{"formula": "clean Si(001)-2×1, with its top layer of P", "case": "neutral Bi atom on Si's site, 2.36 nm² cell", "xc": "HSE06-D3(BJ)//r2SCAN+rVV10", "remark": "r2SCAN+rVV10 missed its lab check; its electronic state is in doubt", "segregation energy from the ninth atomic layer to the second atomic layer (negative if favourable) [eV]": -0.96, "segregation energy from the ninth atomic layer to the third atomic layer (between the dimer rows) (negative if favourable) [eV]": -0.49, "segregation energy from the ninth atomic layer to the fourth atomic layer (between the dimer rows) (negative if favourable) [eV]": -0.29, "segregation energy from the ninth atomic layer to the fourth atomic layer (under a dimer row) (negative if favourable) [eV]": 0.19, "segregation energy from the ninth atomic layer to the sixth atomic layer (negative if favourable) [eV]": -0.04}
{"formula": "clean Si(001)-(2×1) with its surface layer replaced by As", "case": "neutral S atom on Si's site, surface cell area 2.36 nm²", "xc": "r2SCAN+rVV10", "remark": "this method missed its lab check; includes a rearrangement of the surface; may include the trapping of the dopant's carrier", "segregation energy from the ninth atomic layer to the second atomic layer (negative if favourable) [eV]": -0.50, "segregation energy from the ninth atomic layer to the third atomic layer (between the dimer rows) (negative if favourable) [eV]": 0.02, "segregation energy from the ninth atomic layer to the third atomic layer (under a dimer row) (negative if favourable) [eV]": -0.19}
{"formula": "clean Si(001)-2×1, with its top layer of Ge", "case": "neutral Sb atom on Si's site, 2.36 nm² cell", "xc": "HSE06-D3(BJ)//r2SCAN+rVV10", "remark": "r2SCAN+rVV10 missed its lab check; its electronic state is in doubt; may include the trapping of the dopant's carrier; the reference's carrier lies at the surface, so it depends on that one's depth", "segregation energy from the ninth atomic layer to the second atomic layer (negative if favourable) [eV]": -0.73}
{"formula": "clean Si(001)-(2×1) with its surface layer replaced by P", "case": "neutral Pb atom on Si's site, surface cell area 2.36 nm²", "xc": "r2SCAN+rVV10", "remark": "this method missed its lab check", "segregation energy from the ninth atomic layer to the second atomic layer (negative if favourable) [eV]": -0.73, "segregation energy from the ninth atomic layer to the third atomic layer (between the dimer rows) (negative if favourable) [eV]": -0.59, "segregation energy from the ninth atomic layer to the fourth atomic layer (between the dimer rows) (negative if favourable) [eV]": -0.43, "segregation energy from the ninth atomic layer to the fourth atomic layer (under a dimer row) (negative if favourable) [eV]": 0.33, "segregation energy from the ninth atomic layer to the sixth atomic layer (negative if favourable) [eV]": -0.02}